Crystal, System, Method, Remark, e²qQ/h (⁹¹Zr) [MHz]
monoclinic zirconia, "Mo-on-Zr substitution, charge +1, spin 1/2, about C1 symmetry, nucleus: Zr with 7 O at 2.03 to 2.28 Å, 3.32 Å from the atom with the most spin", r2SCAN on HSE06 geometries, not checked against measurements, -25.2